Calculated properties

* O vacancy with added H and F near the interface of orthorhombic Hf0.5Zr0.5O2(100) on amorphous SiO2, 0.3 Å from interface 1, on the orthorhombic Hf$_{0.5}$Zr$_{0.5}$O$_2$ side: HISS (remark: one site in one model; not checked against measurements) binding energy (positive if bound) relative to a free H atom and a free F atom (Fermi level at mid-gap of orthorhombic Hf0.5Zr0.5O2) 7.28 eV, binding energy (positive if bound) relative to a free H atom and a free F atom (Fermi level at the CBM of orthorhombic Hf0.5Zr0.5O2) 7.73 eV